Computed values

[r²SCAN, for the best-conducting or the mean polarisation] orthorhombic Pd3Ga5Si (Imm2, no. 44): energy of the lowest plasmon for the best-conducting or the mean polarisation = 15.12 eV